Relaxed structures from a DFT study of CH3NC(CH2)N adsorbed on Al/Cu-terminated η2-CuAl(001) (axes b < c < a)

They can include metastable forms and reference structures, such as a clean host or a free molecule. Learned potentials proposed many of the starting structures, and made any amorphous part.

A slab (Al60C3Cu55H5N2), relaxed in rev-vdW-DF2 with the first 80 atoms held:
125
Lattice="11.861 0 0 -5.7262 10.3872 0 0 0 27.5" pbc="T T F"
Al 3.222 1.439 6
Cu 5.719 1.651 6.026
Al -0.295 3.516 6
Cu 2.202 3.728 6.026
Al 8.048 5.594 6
Cu -1.315 5.806 6.026
Al 4.531 7.671 6
Cu 7.028 7.883 6.026
Al 1.013 9.749 6
Cu 3.511 9.961 6.026
Al 8.217 1.863 6.053
Al 4.699 3.94 6.053
Al 1.182 6.018 6.053
Al -2.335 8.095 6.053
Al 6.008 10.173 6.053
Cu 1.074 1.818 7.314
Cu 9.417 3.895 7.314
Cu 5.9 5.973 7.314
Cu 2.382 8.05 7.314
Cu -1.135 10.128 7.314
Cu 10.333 1.429 7.399
Cu 6.815 3.507 7.399
Cu 3.298 5.584 7.399
Cu -0.219 7.662 7.399
Cu -3.737 9.739 7.399
Al 5.745 1.694 8.638
Al 2.228 3.772 8.638
Al -1.29 5.849 8.638
Al 7.054 7.926 8.638
Al 3.536 10.004 8.638
Al 2.954 0.985 8.86
Al -0.563 3.063 8.86
Al 7.78 5.14 8.86
Al 4.263 7.217 8.86
Al 0.745 9.295 8.86
Al 0.163 0.276 9.083
Al 8.507 2.353 9.083
Al 4.989 4.431 9.083
Al 1.472 6.508 9.083
Al -2.046 8.586 9.083
Cu 7.436 0.541 10.321
Cu 3.919 2.618 10.321
Cu 0.401 4.696 10.321
Cu -3.116 6.773 10.321
Cu 5.227 8.851 10.321
Cu 4.834 0.152 10.406
Cu 1.317 2.229 10.406
Cu -2.201 4.307 10.406
Cu 6.143 6.384 10.406
Cu 2.625 8.462 10.406
Al 9.552 0.107 11.668
Cu 0.189 0.319 11.694
Al 2.686 0.531 11.72
Al 6.035 2.185 11.668
Cu 8.532 2.397 11.694
Al -0.832 2.608 11.72
Al 2.517 4.262 11.668
Cu 5.015 4.474 11.694
Al 7.512 4.686 11.72
Al -1 6.34 11.668
Cu 1.497 6.551 11.694
Al 3.995 6.763 11.72
Al -4.518 8.417 11.668
Cu -2.02 8.629 11.694
Al 0.477 8.841 11.72
Cu 7.404 0.486 12.982
Cu 3.886 2.564 12.982
Cu 0.369 4.641 12.982
Cu -3.148 6.718 12.982
Cu 5.195 8.796 12.982
Cu 4.802 0.097 13.067
Cu 1.284 2.175 13.067
Cu -2.233 4.252 13.067
Cu 6.111 6.33 13.067
Cu 2.593 8.407 13.067
Al 0.214 0.362 14.305
Al 8.557 2.44 14.305
Al 5.04 4.517 14.305
Al 1.523 6.595 14.305
Al -1.995 8.672 14.305
Al 5.786 1.757 14.537
Al 2.264 3.841 14.519
Al 3.579 10.08 14.511
Al -1.239 5.883 14.566
Al 7.058 7.966 14.574
Al 2.979 1.022 14.734
Al -0.512 3.08 14.729
Al 4.256 7.284 14.749
Al 7.795 5.176 14.778
Al 0.768 9.334 14.75
Cu 3.208 5.447 16.048
Cu -2.883 7.135 15.966
Cu 10.254 1.278 16.053
Cu 6.736 3.359 16.093
Cu -0.371 7.552 16.093
Cu -3.768 9.566 16.061
Cu 7.692 0.968 16.174
Cu 4.179 3.058 16.159
Cu 0.642 5.136 16.181
Cu 5.501 9.283 16.195
Al 0.602 0.954 17.101
Al 8.95 3.055 17.134
Al 5.412 5.166 17.1
Al 1.874 7.218 17.091
Cu 3.037 1.144 17.215
Cu -0.45 3.179 17.221
Cu 0.808 9.429 17.248
Al 5.474 1.242 17.266
Al 1.999 3.393 17.289
Cu 7.893 5.248 17.323
Cu 4.372 7.361 17.263
Al 3.3 9.593 17.281
Al -1.471 5.42 17.496
Al 6.83 7.626 17.492
Al -1.726 9.21 17.561
N 8.088 6.814 18.565
C -2.619 7.187 19.129
N -1.582 6.293 19.159
C -2.37 8.589 19.452
H 0.179 7.438 19.62
H -3.276 9.161 19.688
H 0.246 5.688 19.965
C -0.411 6.57 19.98
H -1.578 8.781 20.184
H -0.698 6.763 21.026

A slab (Al60C3Cu55H5N2), relaxed in rev-vdW-DF2 with the first 80 atoms held:
125
Lattice="11.861 0 0 -5.7262 10.3872 0 0 0 27.5" pbc="T T F"
Al 3.222 1.439 6
Cu 5.719 1.651 6.026
Al -0.295 3.516 6
Cu 2.202 3.728 6.026
Al 8.048 5.594 6
Cu -1.315 5.806 6.026
Al 4.531 7.671 6
Cu 7.028 7.883 6.026
Al 1.013 9.749 6
Cu 3.511 9.961 6.026
Al 8.217 1.863 6.053
Al 4.699 3.94 6.053
Al 1.182 6.018 6.053
Al -2.335 8.095 6.053
Al 6.008 10.173 6.053
Cu 1.074 1.818 7.314
Cu 9.417 3.895 7.314
Cu 5.9 5.973 7.314
Cu 2.382 8.05 7.314
Cu -1.135 10.128 7.314
Cu 10.333 1.429 7.399
Cu 6.815 3.507 7.399
Cu 3.298 5.584 7.399
Cu -0.219 7.662 7.399
Cu -3.737 9.739 7.399
Al 5.745 1.694 8.638
Al 2.228 3.772 8.638
Al -1.29 5.849 8.638
Al 7.054 7.926 8.638
Al 3.536 10.004 8.638
Al 2.954 0.985 8.86
Al -0.563 3.063 8.86
Al 7.78 5.14 8.86
Al 4.263 7.217 8.86
Al 0.745 9.295 8.86
Al 0.163 0.276 9.083
Al 8.507 2.353 9.083
Al 4.989 4.431 9.083
Al 1.472 6.508 9.083
Al -2.046 8.586 9.083
Cu 7.436 0.541 10.321
Cu 3.919 2.618 10.321
Cu 0.401 4.696 10.321
Cu -3.116 6.773 10.321
Cu 5.227 8.851 10.321
Cu 4.834 0.152 10.406
Cu 1.317 2.229 10.406
Cu -2.201 4.307 10.406
Cu 6.143 6.384 10.406
Cu 2.625 8.462 10.406
Al 9.552 0.107 11.668
Cu 0.189 0.319 11.694
Al 2.686 0.531 11.72
Al 6.035 2.185 11.668
Cu 8.532 2.397 11.694
Al -0.832 2.608 11.72
Al 2.517 4.262 11.668
Cu 5.015 4.474 11.694
Al 7.512 4.686 11.72
Al -1 6.34 11.668
Cu 1.497 6.551 11.694
Al 3.995 6.763 11.72
Al -4.518 8.417 11.668
Cu -2.02 8.629 11.694
Al 0.477 8.841 11.72
Cu 7.404 0.486 12.982
Cu 3.886 2.564 12.982
Cu 0.369 4.641 12.982
Cu -3.148 6.718 12.982
Cu 5.195 8.796 12.982
Cu 4.802 0.097 13.067
Cu 1.284 2.175 13.067
Cu -2.233 4.252 13.067
Cu 6.111 6.33 13.067
Cu 2.593 8.407 13.067
Al 0.214 0.362 14.305
Al 8.557 2.44 14.305
Al 5.04 4.517 14.305
Al 1.523 6.595 14.305
Al -1.995 8.672 14.305
Al 5.788 1.76 14.54
Al 2.271 3.839 14.521
Al 3.574 10.083 14.514
Al -1.24 5.874 14.57
Al 7.059 7.954 14.579
Al 2.983 1.029 14.731
Al -0.509 3.077 14.724
Al 4.253 7.286 14.748
Al 7.794 5.183 14.785
Al 0.763 9.329 14.751
Cu -2.873 7.137 15.981
Cu -3.792 9.586 16.028
Cu 10.246 1.287 16.055
Cu 6.737 3.368 16.1
Cu 3.218 5.449 16.051
Cu -0.367 7.532 16.108
Cu 7.686 0.977 16.186
Cu 4.182 3.057 16.167
Cu 0.663 5.124 16.155
Cu 5.486 9.293 16.182
Al 0.59 0.955 17.112
Al 8.969 3.108 17.106
Al 5.425 5.185 17.1
Al 1.874 7.206 17.109
Cu 3.027 1.139 17.217
Cu -0.443 3.187 17.21
Cu 0.797 9.425 17.241
Al 5.458 1.226 17.262
Al 2.004 3.394 17.297
Cu 7.893 5.282 17.338
Cu 4.379 7.372 17.265
Al 3.29 9.595 17.281
Al 6.845 7.694 17.497
Al -1.803 9.175 17.494
Al -1.376 5.481 17.555
N -3.766 6.884 18.566
C -2.606 7.168 19.169
N -2.158 8.463 19.228
C -1.701 6.067 19.505
H -2.201 5.19 19.938
H -0.154 8.465 20.046
H -0.798 6.335 20.061
C -1.183 8.807 20.271
H -1.151 9.901 20.371
H -1.486 8.383 21.24
